Calculated properties

formula & symmetry & case & functional & remark & result \\
\hline
Mn3Pt & Pm-3m & (111) surface, 6.2 Å film & PBEsol+DMFT & - & largest paramagnetic-state d-shell local moment at long times 3.287 Bohr magnetons; maximum short-time (τ = 0) d-shell moment 3.514 Bohr magnetons \\
Mn₂₃C₆ & #225 & Al-on-Mn substitution (Al_{Mn}) (3-fold site), 1 in every 23 substituted & PBEsol+DMFT & - & largest paramagnetic-state d-shell local moment at long times 0.873 Bohr magnetons; maximum short-time (τ = 0) d-shell moment 2.235 Bohr magnetons \\
chromium antimony triselenide & #62 & Zn-on-Cr substitution (Zn_{Cr}), 1 in every 8 substituted & PBEsol+DMFT & - & largest paramagnetic-state d-shell local moment at long times 3.232 Bohr magnetons; maximum short-time (τ = 0) d-shell moment 3.441 Bohr magnetons \\
Mg₂Sc₃MnS₈ & #166 & neutral missing Sc atom (v_{Sc}), 28-atom supercell & PBEsol+DMFT & - & largest paramagnetic-state d-shell local moment at long times 3.151 Bohr magnetons; maximum short-time (τ = 0) d-shell moment 3.393 Bohr magnetons \\
LaMn4Se8 & R-3m & neutral Mn vacancy (site 2 of 2), 26-atom cell & PBEsol+DMFT & - & largest paramagnetic-state d-shell local moment at long times 3.277 Bohr magnetons; maximum short-time (τ = 0) d-shell moment 3.506 Bohr magnetons \\
Y₃RuO₇ & #20 & Ir-on-Ru substitution (Ir_{Ru}), 1 in every 4 substituted & PBEsol+DMFT & not the ground state & largest paramagnetic-state d-shell local moment at long times 2.399 Bohr magnetons; maximum short-time (τ = 0) d-shell moment 2.709 Bohr magnetons \\
Ti₂Mo₅ & #166 & - & PBEsol+DMFT & - & largest paramagnetic-state d-shell local moment at long times 0.088 Bohr magnetons; maximum short-time (τ = 0) d-shell moment 1.762 Bohr magnetons \\
CrCo₃ & #123 & Zn-on-Co substitution (Zn_{Co}) (next to 8 Co and 4 Cr), 1 in every 24 substituted & PBEsol+DMFT & - & largest paramagnetic-state d-shell local moment at long times 0.787 Bohr magnetons; maximum short-time (τ = 0) d-shell moment 2.230 Bohr magnetons \\
CoNi₃CuAl₅ & #99 & Zn-on-Ni substitution (Zn_{Ni}) (site 1 of 3), 1 in every 12 substituted & PBEsol+DMFT & - & largest paramagnetic-state d-shell local moment at long times 0.270 Bohr magnetons; maximum short-time (τ = 0) d-shell moment 1.330 Bohr magnetons \\
Mn₂FeInN & #123 & neutral missing Fe atom (v_{Fe}), 30-atom supercell & PBEsol+DMFT & - & largest paramagnetic-state d-shell local moment at long times 3.203 Bohr magnetons; maximum short-time (τ = 0) d-shell moment 3.443 Bohr magnetons \\
(100)-oriented VAlO₃ surface & #11 & film thickness 9.8 Å & PBEsol+DMFT & not the ground state & largest paramagnetic-state d-shell local moment at long times 1.965 Bohr magnetons; maximum short-time (τ = 0) d-shell moment 2.197 Bohr magnetons \\
(100)-oriented Sc₃Pd₂ surface & #127 & film thickness 10.9 Å & PBEsol+DMFT & - & largest paramagnetic-state d-shell local moment at long times 0.007 Bohr magnetons; maximum short-time (τ = 0) d-shell moment 0.714 Bohr magnetons; quasiparticle mass renormalization 1.000 \\
TiV3O8 & Pm & - & PBEsol+DMFT & - & largest paramagnetic-state d-shell local moment at long times 0.960 Bohr magnetons; maximum short-time (τ = 0) d-shell moment 1.588 Bohr magnetons \\
Co6BGe2 & P-62m & Si substituting for Ge, 1 in 6 & PBEsol+DMFT & - & largest paramagnetic-state d-shell local moment at long times 0.496 Bohr magnetons; maximum short-time (τ = 0) d-shell moment 1.482 Bohr magnetons \\
ZnBi₂MnO₆ & #146 & Cd-on-Zn substitution (Cd_{Zn}), 1 in every 4 substituted & PBEsol+DMFT & - & largest paramagnetic-state d-shell local moment at long times 2.942 Bohr magnetons; maximum short-time (τ = 0) d-shell moment 3.136 Bohr magnetons \\
HfRh₄NiZn₂ & #123 & - & PBEsol+DMFT & - & largest paramagnetic-state d-shell local moment at long times 0.621 Bohr magnetons; maximum short-time (τ = 0) d-shell moment 1.155 Bohr magnetons \\